DFT results

We ran HISS on Ag8CuNi in Cmmm ((001)-plane biaxial strain: +3%) (remark: doubtful) and found that its DOS within ~0.2 eV of E_F is 0.214 states/eV per atom and its energy difference ΔE with respect to the unstrained lattice is 7.397 meV/atom.
When Au2Ge2BiSb in Pm is calculated with DFT-PBEsol, the calculated E_g is 0.0 eV.
When BaLiCu2 in R3m is calculated with WC, the mean atomic volume is 22 Å3/atom.
When GaB2P2Sb in P3m1 (under 20 GPa) is calculated with r2SCANh (remark: doubtful: the step to a band edge, which was taken from another method's bands, may not hold here), the calculated E_g is 0.4 eV.
When Nb2CrRu in Fm-3m is calculated with r2SCAN-L, the mean atomic volume is 15 Å3/atom.
We ran MGGAC on BaPb2F6 in Immm (at 10 GPa) and found that its calculated minimum direct band gap is 5.098 eV.
We ran DFT-PBEsol on Zn3Ta2O8 in Cmce and found that its relative permittivity ε_r (electronic contribution, averaged over directions) is 4.312 and its orientationally averaged refractive index in the long-wavelength limit is 2.077.
When Rb2BaPtO4 in I-4m2 is calculated with HSE03, the mean atomic volume is 19 Å3/atom.
When LiRh2Si in Immm is calculated with PBEsol+DMFT, the maximum dynamically screened moment of a d shell in the paramagnetic state is 0.032 μ_B, the maximum equal-time d-shell moment is 1.131 μ_B and the quasiparticle mass enhancement is 1.090.
We ran DFT-r2SCAN on CaHfN2 in I41/amd and found that its D_calc is 7.948 g/cc, its mean NN distance is 2.220 Å, its lattice parameter along the a axis is 4.655 Å, its c is 9.511 Å and its average nearest-neighbor distance at the 6-coordinate Ca site is 2.415 Å.
We ran WC on ordered Sc0.5Al0.5N in R-3m (uniaxial strain ε = -0.8% along [11-20]) and found that its energy difference ΔE with respect to the unstrained lattice is 0.805 meV/atom and its uniaxial stress (tension positive) is -3.346 GPa.
When 3R-NbS2 in R3m (ε_biax = +1% in the (0001) plane, all other strains zero) is calculated with HSE06+D3(BJ), the calculated E_g is 0.0 eV. Measurements on unstrained NbS2 (phase not stated) find a band gap of 0 eV (a metal, no gap).
When MnAlGe in Pnma is calculated with DFT-PBEsol, the formation energy from the elements is -0.2 eV/atom.
When Ti5Nb in P6/mmm is calculated with DFT-r2SCAN, the D_calc is 5.326 g/cc, the mean NN distance is 2.712 Å, the lattice parameter along the a axis is 4.614 Å, the c is 5.618 Å, the average bond length from Ti to its 11 closest atoms is 2.900 Å and the average bond length from Nb to its 11 closest atoms is 2.968 Å.
When HfZrMoN2 in R3m is calculated with HSEsol, the mean atomic volume is 13 Å3/atom.
When ordered Cd0.6Zn0.4Se0.4Te0.6 in R3m is calculated with DFT-r2SCAN, the mean atomic volume is 30 Å3/atom.
When HfZrPtS6 in Cm (in the HfZrPtSe6 lattice) is calculated with GW (G0W0@HSE06), the calculated minimum direct band gap is 2.496 eV.
We ran PET-OMat-S (machine-learned potential) on tetragonal BaO2 in I4/mmm (-4.5% biaxial strain in the (110) plane, other dimensions held) and found that its energy difference ΔE with respect to the unstrained lattice is 41.53 meV/atom and its mean biaxial stress (tension positive) is -10.09 GPa.
When LaTi2Zn in P4/mmm (in the LaSc2Zn lattice) is calculated with r2SCAN+D3(BJ)-ATM, the mean carrier speed at the Fermi energy is 1.861 10⁵ m/s.
When In3Al2SbSe6 in C2/m is calculated with PET-MAD-S 1.6 (machine-learned potential) (remark: without LO-TO splitting), the highest-frequency Γ mode without LO–TO splitting is 293 cm⁻¹.
When BaCaAuAg in Amm2 is calculated with DFT-PBEsol, the compression modulus is 36 GPa.
We ran vdW-DF2 on B19 WIr ((010)-plane biaxial strain: -1.5%) and found that its DOS within ~0.2 eV of E_F is 0.687 states/eV per atom, its mean carrier speed at the Fermi energy is 5.362 10⁵ m/s, its energy difference ΔE with respect to the unstrained lattice is 14.08 meV/atom and its mean biaxial stress (tension positive) is -9.438 GPa.
When ordered Sc0.5In0.5N in P3m1 is calculated with AM05, the mean atomic volume is 15 Å3/atom.
We ran DFT (LDA) on TaWGe in P4/nmm and found that its calculated E_g is 0.0 eV.
When Al2O3 in R3m is calculated with TM, the formation energy from the elements is -3.0 eV/atom. In experiments on Al2O3 (phase not stated), the formation enthalpy is -1630 kJ/mol (298 K).
When Cs2CaBrClI2 in Immm is calculated with PET-OMat-S (machine-learned potential), the formation energy from the elements is -2.0 eV/atom.
When GaAl2BP4 in Pmm2 (under 3 GPa) is calculated with RS-DDH, the calculated minimum direct band gap is 1.522 eV.
When SrPdPt2O6 in Cmmm (ε_biax = +4.5% in the (100) plane, all other strains zero) is calculated with DFT-HSE06, the lowest zone-centre optic mode frequency (negative when imaginary) is 105.8 cm⁻¹.
When La2LiCuSi2 in P-6m2 is calculated with DFT-PBEsol, the formation energy from the elements is -0.6 eV/atom.
When NbRuIrCo in Pmmm is calculated with HISS, the lowest zone-centre optic mode frequency (negative when imaginary) is 161.3 cm⁻¹.
We ran rSCAN on ZnAlGaSe3Te in P1 (remark: doubtful: it includes the strain energy of another functional's geometry) and found that its ZnAl2Se3Te–ZnGa2Se3Te mixing energy (P1 endmembers as reference) is 0.997 meV/atom.
We ran PET-OMAD-S (machine-learned potential) on Ti2TaW5 in C2/m (+1.5% biaxial strain in the (001) plane) and found that its energy difference ΔE with respect to the unstrained lattice is 5.929 meV/atom and its mean biaxial stress (tension positive) is 3.976 GPa.